First-principles data

| crystal | symmetry | case | method | remark | result |
|---|---|---|---|---|---|
| Sc3NbPd12 | P4/mmm | neutral point defect V_Sc (site 1 of 2), supercell size: 32 atoms | PBEsol | - | DOS near E_F (about ±0.4 eV) 0.611 states/eV per atom |
| Ti5Ta5W2 | C2/m | neutral point defect Ti_Ta (site 1 of 3), supercell size: 36 atoms | HSE06 | - | DOS near E_F (about ±0.4 eV) 0.978 states/eV per atom |
| Sc2VNi9 | P4/mmm | point defect Zr_V, 1-in-4 replacement | HSE12 | - | DOS near E_F (about ±0.4 eV) 0.261 states/eV per atom |
| Ge8SiC | Imm2 | neutral point defect V_Ge (site 7 of 8), supercell size: 50 atoms | HSE06 | - | DOS near E_F (about ±0.4 eV) 0.052 states/eV per atom |
| Ti4MoC4N | R-3m | point defect Bi_Mo, 1-in-4 replacement | r²SCAN+SOC | - | DOS near E_F (about ±0.4 eV) 0.330 states/eV per atom |
| Mg5PtZn4 | P4/mmm | Al substituting for Mg (next to 6 Mg and 8 Zn), 1 in 20 | r²SCAN+SOC | doubtful | DOS near E_F (about ±0.4 eV) 0.276 states/eV per atom |
| Pt9AlSn2 | P4/mmm | neutral point defect V_Sn, supercell size: 24 atoms | LDA | - | DOS near E_F (about ±0.4 eV) 0.634 states/eV per atom |
| BaMn2Sn2 | I4/mmm | neutral point defect He_i, supercell size: 25 atoms | LDA | - | DOS near E_F (about ±0.4 eV) 0.584 states/eV per atom; total spin moment per cell 0.000 Bohr magnetons; largest on-site spin moment 3.348 Bohr magnetons |
| hexagonal VB2 | - | - | WC | - | DOS near E_F (about ±0.4 eV) 0.406 states/eV per atom |
| PdW15 | Cmmm | intermediate pair configuration | HISS | - | DOS near E_F (about ±0.4 eV) 0.341 states/eV per atom |
| Zr4ZnInC2 | P-6m2 | Ga substituting for Zn, 1 in 4 | HSE06 | - | DOS near E_F (about ±0.4 eV) 0.402 states/eV per atom |
| HfZr5TiN7 | Cm | - | HSEsol | - | DOS near E_F (about ±0.4 eV) 0.295 states/eV per atom |